Simulation summary

According to HISS, an O vacancy near the interface of amorphous La2O3 on amorphous SiO2 (2.4 Å into the amorphous La2O3 from interface 1, at a site bonded to 3 La) (remark: one site in one model; the glass itself may hold the carrier; the same calculation in HSE06 missed its lab check) has a transition level above valence band of amorphous La2O3 (+1/0) of 4.38 eV and a transition level above valence band of amorphous La2O3 (0/-1) of 4.86 eV.